First-principles data

According to PBEsol, Bi at the Σ3 (111)[1-10] symmetric tilt grain boundary in bcc Mo (one solute atom per 0.69 nm²) (remark: only its sign in r2SCAN was checked against measurements) has a Rice-Wang change in cleavage work per impurity atom (negative when embrittling), impurity at its minimum-energy site on either cleaved surface of -2.75 eV.
According to PBEsol, substitutional Ta on the Al site at the Σ3 (112)[1$\bar{1}$0] symmetric tilt grain boundary of CsCl-type IrAl (area per solute atom of 0.88 nm²) (remark: not checked against measurements) has a Rice-Wang change in cleavage work per impurity atom (negative when embrittling), impurity at its minimum-energy site on either cleaved surface of -0.70 eV.
At the r2SCAN level, Ru substituting for Si at the (211) twin boundary in C11b WSi2 (one solute atom per 0.85 nm²) (remark: not checked against measurements) shows a free-surface minus interface segregation energy per solute atom (Rice-Wang, negative = embrittling), with the solute at its as-cleaved surface site of 1.43 eV, a change in work of separation per area, solute retained at the site exposed by cleavage of 0.27 J/m² and a surface segregation energy from a substitutional site in bulk WSi$_2$, solute left at its as-cleaved site (negative if bound) of -1.37 eV.